crystal  symmetry  case  theory  remark  result
a shorted capacitor of wurtzite Al0.75Sc0.25N (0001) between W(110) electrodes  -  8 cation planes thick, ordered alloy with zigzag chains of the rarer cation, bcc W strained to fit the film, abrupt single-domain model  LDA on r2SCAN+rVV10 geometries  not checked against measurements; the electrode is strained by up to 6.7%  Ez in the film (+z along the out-of-plane polarization) 4.6 MV/cm
interstitial H near the interfaces of the HfO₂/SiO₂ stack on Si(110)  -  0.1 Å into the amorphous SiO2 from interface 3, the second interface of SiO2 with HfO2, bonded to 1 O at charge +1, bonded to 2 Hf at charge -1  DFT-HSE06  one site in one model; one charge is only metastable; this method missed its lab check  Et − Ev (0/-1), Si -0.24 eV; thermodynamic transition level (0/-1), energy below the conduction band minimum of Si 1.36 eV; E(0/-1) − EV, with EV of amorphous HfO₂ 2.35 eV; E_CBM(a-HfO₂) − ε(0/-1) 3.20 eV; E(0/-1) − EV, with EV of amorphous SiO₂ 3.01 eV; E_CBM(a-SiO₂) − ε(0/-1) 4.46 eV
*Ru(CH₂CHCH₂)₂ → *Ru(CH₂CHCH₂)(CH₂CHCH) + *H over Ru(0001)  -  -  harmonic transition-state theory on RPBE//rev-vdW-DF2  the barrier may be far too high, as the path may not begin at the reactant's lowest pose  log10(kf/s⁻¹) at 200 °C 12.1; log10(kf/s⁻¹) at 300 °C 12.3; log10(kf/s⁻¹) at 400 °C 12.5; base-10 logarithm of the per-site reverse rate constant in s⁻¹ at 300 °C and unit coverages 6.8
Al3Ta  I4/mmm  Ta on Al's site paired with interstitial Al, lowest such form found, D022 structure  DFT-r2SCAN  -  relaxation volume in a 108-site supercell 27.2 Å³
yttrium aluminum nitride YAl₃N₄  Cm  Sn_Y defect, ordered alloy, elemental reference states for all atomic chemical potentials  r2SCAN with HSE06 band edges  not checked against measurements  E_form (EF at midgap) 2.10 eV; thermodynamically stable charge state at EF = E_VBM + Eg/2 1 e
fluorinated anatase TiO₂(101), with 10.3 F per nm²  -  reaction TiCl* + F* + HCl(g) → TiCl2* + HF(g) at a top Ti atom (originally bonded to 4 O and 2 F), 1.16 nm² supercell  HSE06-D3(BJ)//r2SCAN+rVV10  not checked against measurements; a state may be metastable  energy change on ligand uptake 0.21 eV
SiH3(NiPr2) adsorbed on Si(100)-(2×1), with one H on each dimer atom  -  coverage 0.85 per nm², intact  HSE06-D3//r2SCAN+rVV10  not checked against measurements  adsorption energy (negative if bound) -0.58 eV
rutile TiO₂ with 4 Ti replaced by Al and 2 oxygen vacancies in a supercell of 12 formula units  -  lowest arrangement found, stress-free, space group Pmma  HSE06 on r2SCAN+rVV10 geometries  not checked against measurements  theoretical electronic band gap 3.75 eV
amorphous Si₄O₅N₂ network  -  reaction Si-O + H2O → Si-OH + H-O of one molecule with one Si-O bond, a single typical 1.62 Å bond between the attacked Si (bound to 4 O) and the leaving O (bound to 2 Si, bond angle 128°)  PBE0-D3(BJ) on r2SCAN+rVV10 geometries  a learned potential made the glass  theoretical Eg (Γ point, unreacted cell without the molecule) 6.07 eV; theoretical HOMO–LUMO gap of the reactant-complex cell at Γ 6.18 eV; theoretical zone-centre energy gap of the cell at the product geometry 6.29 eV
amorphous InGaZnO4  -  O atom (bonded to 1 In, 1 Ga and 1 Zn; to 1 In, 1 Ga and 2 Zn without the defect; 2.58 Å from the defect) at an O vacancy holding one H (charge -1; as H on metal; the missing O was bonded to 3 In and 1 Zn; nearest metals In at 2.1 Å, Zn at 2.3 Å, In at 2.5 Å, In at 2.8 Å and Ga at 3.0 Å)  HSE06 on r2SCAN geometries  such values missed their lab check; a learned potential made the glass; it may ionize in a larger cell; metals trap two of the electrons, and in HSE06 such forms are almost never as stable as charge +1; includes a lasting rearrangement of the glass  ¹⁷O quadrupole coupling C_Q (eQV_zz/h) 5.31 MHz
Si-N bond-breaking reaction in wet etching of silicon nitride (modeled as a SiF₃-N(SiH₃)₂ cluster) by aqueous OH⁻ with N(CH₃)₄⁺  -  associative route in 1 M pre-associated etchant with 3 extra explicit solvent waters  PBE0-D3(BJ)/SMD//B3LYP-D4  this method missed its lab check; ωB97M-V's Si-N barriers are far below those from measured etch rates  maximum Gibbs energy rise from the reactants or any minimum to a later transition state at 25 °C 76.9 kJ/mol; log10(k_Eyring/s⁻¹) per bond at 25 °C with 1 mol/L pre-associated etchant -0.7
single Nb adatom on a pseudomorphic Nb overlayer one atomic layer thick on Ta(110)  -  -  r2SCAN+rVV10  functionals disagree on its spin; the added element's arrangement is assumed  nearest-neighbour distance to Nb at the saddle point for the most facile hop 2.47 Å; adatom height at the transition state of the easiest hop, relative to the clean surface's outermost atom 1.87 Å; Bader charge in the transition state (TS) of the easiest hop -0.06 e; adatom spin moment magnitude (Hirshfeld) at the lowest-barrier hopping saddle point 1.30 μB
amorphous SiO2 with 4.1 OH per nm²  -  reaction O-H* + Ge2H6 → O-GeH2(GeH3)* + H2, 1.45 nm² cell  HSE06-D3(BJ)//r2SCAN+rVV10  r2SCAN+rVV10 missed its lab check on barriers; one patch of a glass that a learned potential made; the slab has a lower form  activation barrier relative to the adsorbed state 1.90 eV; transition-state energy referenced to the reactants at infinite separation 1.19 eV
layered hexagonal (held flat) GaN with Y on 8.33% of the cation sites  -  clamped to the wurtzite phase's (0001) plane at -1% biaxial strain, one quasi-random Ga44Y4N48 cell  HSE06 on r2SCAN+rVV10 geometries  this method missed its lab check  theoretical electronic band gap (counting any defect levels) 3.18 eV
the gas-phase dissociative ionization e⁻ + SiF3(O2CH) → SiF3⁺ + O2CH + 2 e⁻  -  -  B2GP-PLYP-D3(BJ)//ωB97X-D3(BJ)  not checked against measurements  thermochemical threshold Eth(0 K) 14.64 eV
zinc-blende aluminium arsenide  -  Mg_Al defect, charge state -1, free-carrier scattering neglected, defect concentration 1 × 10²⁰ cm⁻³  PBEsol (partly with r2SCAN force constants) + T-matrix and Boltzmann transport  the same calculation in r2SCAN missed its lab check on dopants that give free carriers; the defect's scattering is probably a little low  kL (T = 200 K) 64.3 W/(m K); kL (T = 400 K) 33.4 W/(m K); kL (T = 600 K) 22.1 W/(m K)
gas-phase DI process e⁻ + Hf(CF₃)Cl₃ → 2e⁻ + HfCl₃⁺ + CF₃  -  -  ωB97M-V//ωB97X-D3(BJ)  not checked against measurements  thermochemical threshold Eth(0 K) 11.01 eV
gaseous Pt(OH)2⁺  -  doublet, cation of: dihydroxoplatinum  ωB97X-D3(BJ)  a ground state's spin is unsure  stockholder (Hirshfeld) charge on Pt 0.84 e; charge on each hydroxyl ligand (Hirshfeld) 0.08 e; Hirshfeld spin population on the Pt atom 0.74; Hirshfeld spin population ρs of each hydroxo group 0.13
wolfram (W)  Im3̄m  Heᵢ migration  r2SCAN + harmonic transition-state theory  not checked against measurements; rough, as the barrier is comparable to kT; most of the impurity would be trapped at vacancies, so a measured diffusivity would be lower  log10 of the diffusion coefficient in m²/s at 100 °C -8.2; log10 of the diffusion coefficient in m²/s at 400 °C -7.8; log10 of the diffusion coefficient in m²/s at 800 °C -7.5; activation energy for diffusion from the Arrhenius slope at 400 °C 0.08 eV; log10 D0 (D0 in m²/s, T = 400 °C) -7.2
amorphous SiO_x network with stoichiometry x = 1.75 (represented by Si₄₀O₇₀)  -  reaction Si-O + NH3 → Si-NH2 + H-O of one molecule with one Si-O bond, for cleavage of one 1.63 Å bond selected for a low transition-state energy, where the attacked Si has 4 O neighbors and the departing O has 2 Si neighbors, with an Si–O–Si angle of 140°  PBE0-D3(BJ) on r2SCAN+rVV10 geometries  the glass is a bond-switching model  theoretical Eg (Γ point, unreacted cell without the molecule) 6.54 eV; theoretical HOMO–LUMO gap of the reactant-complex cell at Γ 6.58 eV; theoretical Γ-point band gap of the cell at the transition state 6.63 eV; theoretical zone-centre energy gap of the cell at the product geometry 6.58 eV
conversion of adsorbed MoO(OH)Br₂ and adsorbed hydrogen into adsorbed MoOBr₂ and adsorbed H₂O on Mo(321)  -  -  RPBE//rev-vdW-DF2  this method puts whole depositions too far uphill; a pose with a barely broken bond is lower  surface reaction energy ΔE, each adsorbate in its own cell 1.06 eV
cubic indium(III) arsenide  F4̄3m  Pᵢ defect  DFT-HSE06  a lower state may be missing; this method missed its lab check  max. stable charge state q 1 e; lowest stable net charge 0.00 e
Al2Ti  Cmmm  Al on Ti's site, with the a axis shorter than b  DFT-r2SCAN  -  relaxation volume in a 216-site supercell 0.8 Å³; distance from the point-defect atom to the closest aluminum atom 2.76 Å; distance of the Al defect atom from the centre of its site 0.23 Å; Q_Bader(Al), defect atom 0.03 e
ruthenium monoaluminide (RuAl)  Pm3̄m  [001] step on the (110) surface, unreconstructed monolayer-high step on vicinal (430) with 14.7 Å wide terraces, second most favorable edge termination in PBEsol at the midpoint of the chemical potential range, 8-fold Ru as its least coordinated atom, Al-deficient by 0.5 atoms per step repeat compared with bulk plus terraces  RPBE on rescaled PBEsol geometries  the same calculation in r2SCAN+rVV10 missed its lab check; the unreconstructed terrace may be unstable against steps  step energy per repeat unit at the midpoint of the pure-element chemical potential limits 1142 meV; step formation energy β per unit length (chemical potentials halfway between the elemental limits) 378.2 meV/Å; E_step per period (Ru-rich, μ_Ru = μ of pure Ru) 828 meV; E_step per period (Al-rich, μ_Al = μ of pure Al) 1457 meV